{"compound": "Si₄Ge₃C", "space_group": "P3m1", "method": "SevenNet-l3i5 (machine-learned potential)", "remark": "doubtful: the cell and its end members may not have kept one structure", "energy relative to the composition-weighted average of SiC and SiGe in their P63mc forms [meV per atom]": 294.8}